Experimentally, PbCO3 (cerussite, Pnma) has a density of 6.55 g/cm³. We ran rev-vdW-DF2 on rhombohedral PbCO3 in No. 160 and found that its ρ_calc is 6.71 g/cm^3 and its decomposition energy (negative if stable) is 17 meV/atom.
When trigonal BaSn2TeSe2 in No. 164 is calculated with r2SCAN+rVV10, the ρ_calc is 5.79 g/cm^3 and the atomization energy per atom is 3.85 eV per atom.
When rhombohedral ordered Hf0.5Zr0.5N in No. 166 is calculated with DFT (r2SCAN), the bulk modulus is 270 GPa.
We ran DFT (r2SCAN) on tetragonal YCo2Si2 in No. 129 and found that its E_f is -0.68 eV per atom.
When monoclinic La2Nd2O5 in No. 12 is calculated with DFT (r2SCAN), the absolute reflectance anisotropy between polarizations at 633 nm is 17 points, the ⟨ε_2^inter⟩ (λ = 800–2500 nm) is 12.7, the average C_abs/V of a small sphere in water (λ = 700–1350 nm) is 25.1 μm² per μm³ and the average C_abs/V of a small sphere in water (λ = 400–700 nm) is 17.9 μm² per μm³.
When tetragonal MnAg2 in No. 139 is calculated with r2SCAN+DMFT at 600 K with a fixed double counting, the relative resistivity variation (assumed scattering rate 1/τ → 0.1/τ) is 10 %, the DMFT power factor in the paramagnetic state at 600 K is 23.7 μW/(cm K²) and the κ_el (DMFT, PM phase, T = 600 K) is 14.1 W/(m K).
When orthorhombic ordered RuIn0.5Ga2Al0.5 in No. 58 is calculated with DFT (r2SCAN), the E_f is -0.35 eV per atom.
When the orthorhombic LuMgHf2N4(1 1 0) surface in No. 74 is calculated with DFT (r2SCAN), the specific surface energy is 1.44 J m-2.
When orthorhombic RbAuS in No. 63 (carriers: holes) is calculated with a thermal average over PBEsol's bands (fitted to HSE06's, with spin-orbit coupling), the conductivity effective mass of holes from the HSE06 band structure is 1.121 m0.
We ran DFT (r2SCAN) on monoclinic VB3 in No. 12 and found that its mean atomic volume is 7.7 Å3/atom.
We ran Boltzmann equation in PET-MAD, on a structure that the potential relaxed and DFT didn't on rhombohedral NaAgIn2Se4 in No. 166 (temperature: 300) and found that its mean lattice thermal conductivity κ_L at room temperature (BTE, machine learning potential) is 0.91 W/(m K), its MLIP-BTE lattice thermal conductivity κ_L in the best-conducting direction at room temperature is 1.10 W/(m K), its lowest directional lattice thermal conductivity at room temperature from the Boltzmann transport equation with a machine-learning interatomic potential is 0.52 W/(m K), its ratio of κ_L along the most conductive direction to that along the least conductive at room temperature (Boltzmann transport, ML interatomic potential) is 2.12, its mean lattice contribution to the thermal conductivity at room temperature with all elements monoisotopic (Boltzmann equation, machine-learnt potential) is 0.91 W/(m K) and its average phonon linewidth-to-frequency ratio at room temperature from the Boltzmann transport equation with a machine-learned interatomic potential is 6.77 %.
When tetragonal SrPbSeS in No. 123 is calculated with G₀W₀@r2SCAN, with spin-orbit coupling where it matters, at 300 K, the hole DOS effective mass (G0W0) is 0.21 m0.
When the hexagonal NaGeN(20-23) surface in No. 186 is calculated with DFT (r2SCAN) (remark: may be polar), the specific surface energy is 1.02 J m-2.
When orthorhombic K2Hf3O6(O2) in No. 63 is calculated with hybrid DFT (HSE06), the ε_∞ is 2.81, the lowest optical phonon frequency at Γ is 30 cm-1 and the maximum phonon frequency ω_max at Γ (with NAC) is 955 cm-1.
We ran r2SCAN+U on orthorhombic Na2PbNiO4 in No. 24 and found that its rigidity modulus is 67 GPa and its modulus of elasticity is 167 GPa.
When Ti4Be5Si3 in Amm2 is calculated with DFT (r2SCAN), the bulk modulus is 152 GPa.
We ran r2SCAN+rVV10 on the (211) surface of ScTe4 in P4/mcc and found that its specific surface energy is 0.37 J m-2.
We ran r2SCAN+rVV10 on tetragonal Ba2BiF2 in No. 139 and found that its plasma frequency along the b axis is 4.64 eV, its c-axis plasma frequency is 0.06 eV and its highest Drude plasma frequency along any direction is 4.64 eV.
We ran hybrid DFT (HSE06) on MgHfN2 in R-3m and found that its computed minimum direct energy gap is 3.45 eV and its computed SOC-corrected band gap is 2.12 eV.
When triclinic OsW2Te4 in No. 2 (temperature: 600, bands: hse06, carriers: holes, doping: 19) is calculated with strained cells' stresses (r2SCAN), the longitudinal elastic constant c_l (input to AMSET) is 83 GPa.
When Mg6P3N in Ia-3 is calculated with TASK, the computed smallest vertical gap minus fundamental gap at the TASK level is 0.20 eV.
We ran Boltzmann equation in r2SCAN+U, with K's mass set to 12 on KCuO2 in Cmcm (temperature: 300, mass of: K, mass: 12.0) and found that its r2SCAN+U Boltzmann-transport lattice thermal conductivity κ_lat at room temperature, averaged over x, y and z, with the mass of one element artificially changed is 7.94 W/(m K), its largest principal value of the r2SCAN+U BTE lattice thermal conductivity tensor at room temperature after mass substitution on one element is 17.38 W/(m K), its lattice thermal conductivity along the least conductive direction at room temperature (BTE, r2SCAN+U, atomic mass of one element modified) is 2.38 W/(m K), its lattice thermal conductivity anisotropy ratio κ_max/κ_min at room temperature (BTE, r2SCAN+U, one element's mass changed) is 7.30, its r2SCAN+U BTE mean phonon thermal conductivity κ_ph at room temperature with no isotope disorder and the mass of one element substituted is 8.00 W/(m K) and its mean phonon Γ/ω at room temperature (r2SCAN+U BTE, atomic mass of one species altered) is 2.83 %.
When trigonal Na3In2Hf4N8F in No. 164 is calculated with hybrid DFT (HSE06), the E_f is -1.24 eV per atom.
We ran Boltzmann equation in r2SCAN on monoclinic Nd7Mn9O28 in No. 6 (temperature: 300) and found that its mean relative phonon linewidth at room temperature (BTE, r2SCAN) is 2.00 % and its Wigner coherence term as a fraction of the total lattice thermal conductivity at room temperature (r2SCAN, Boltzmann transport) is 16.04 %.